Simulation summary

Formula, Symmetry, Case, Functional, Remark, Result
AsGa, -, "V_Ga-O_As, 0 charge state, spin-1, near-Cs symmetry", DD-PBE0 on HSE06 geometries, -, sum of As atomic spin populations 1.66 electrons; sum of Ga atomic spin populations 0.34 electrons; sum of O atomic spin populations 0.01 electrons
quartz (O2Si), No. 154, "H_i-As_Si, defect charge +1, electron spin 1/2, point symmetry ~C1", DD-PBE0 on HSE06 geometries, this charge is never the stable one, sum of As atomic spin populations 0.42 electrons; sum of H atomic spin populations 0.01 electrons; sum of O atomic spin populations 0.56 electrons; sum of Si atomic spin populations 0.01 electrons